| crystal | symmetry | case | functional | calculated band gap [eV] | experiment |
|---|---|---|---|---|---|
| Nb8Se3S | I4mm | - | r²SCAN | 0.00 | - |
| Mn2Ga2Sn | - | (0001) film, about 15 Å thick (on the ordered crystal's own axes) | PBEsol+DMFT | 0.00 | - |
| K$_2$SnBr$_4$(100) surface | C2/m | 12.4 Å film | HSE06 | 3.57 | - |
| PtNi2 | Cmcm | (010) surface, 11.0 Å film | PBEsol+DMFT | 0.00 | - |
| SrPdNiAl$_5$(100) surface | Imm2 | 10.1 Å film | HSE06 | 0.00 | - |
| 4H-AgI | - | two-dimensional (2D) nanosheet, 4 layers | HSE06+D3 | 2.74 | bulk AgI (phase not stated): band gap 2.8 eV (298 K) |
| CoCu$_2$Al(010) surface | C2/m | 4.0 Å film | PBEsol+DMFT | 0.00 | - |
| BeZn$_2$Te$_3$(100) surface | Imm2 | 10.4 Å film | HSE06 | 2.60 | - |
| Sr$_2$YScAu$_4$Zn$_4$ | C2/m | - | HSE06 | 0.00 | - |
| RuB | Immm | (100) surface, 4.3 Å film | r²SCAN+SOC | 0.00 | - |
| Bi$_2$S$_2$Te | R3m | - | evGW0@PBEsol | 1.13 | - |
| MgCu$_2$SnSe$_4$ | Pmn2$_1$ | - | HSE06 | 1.06 | - |
| NaCuZrTe$_3$(100) surface | Pnma | 7.4 Å film | HSE06 | 0.54 | - |
| Pt$_2$Au | I4/mmm | - | HSEsol | 0.00 | - |
| WMo$_{10}$(100) surface | C2/m | 9.5 Å film | HSE06 | 0.00 | - |
| AlInGa6Te6S2 | Cm | - | HSE06+D3 | 1.34 | - |
| MgPtIn | F$\bar{4}$3m | - | HISS | 0.00 | - |
| Sc$_9$Bi$_3$CN$_2$ | P$\bar{3}$m1 | - | HSEsol | 0.00 | - |
| Ir$_2$Rh(0001) surface | P$\bar{3}$m1 | 19.8 Å film | HSE06 | 0.00 | - |
| WCrB$_2$(110) surface | I4$_1$md | 4.3 Å film | HSE06 | 0.00 | - |
| Ti$_3$Ir$_2$Pd(101) surface | P4/mmm | 11.1 Å film | HSE06 | 0.00 | - |
| CuInSnTeSe$_3$ | P1 | - | HSE06 | 1.20 | - |
| PtCu6 | R-3 | (10-11) surface, 12.9 Å film | HSE06 | 0.00 | - |
| Hf$_5$N$_4$ | I4/m | - | HSE12 | 0.00 | - |